ωB97M-V//ωB97X-D3(BJ) predicts that the gas-phase dissociation GeCl3(StBu)⁻ → GeCl2(StBu)⁻ + Cl (remark: not checked against measurements) has an energy change on dissociation at 0 K of 2.01 eV.
ωB97M-V//ωB97X-D3(BJ) predicts that the gas-phase dissociation SnH3(NH2)⁻ → SnH2(NH2)⁻ + H (remark: not checked against measurements; the ion is at best metastable) has an energy change on dissociation at 0 K of 0.98 eV.
ωB97M-V//ωB97X-D3(BJ) gives the gas-phase dissociation GeHCl⁺ → GeCl + H⁺ (remark: not checked against measurements) an energy change on dissociation at 0 K of 6.86 eV.
ωB97M-V//ωB97X-D3(BJ) gives the gas-phase dissociation InH2Ph⁻ → InH2 + Ph⁻ (remark: not checked against measurements) an energy change on dissociation at 0 K of 2.73 eV.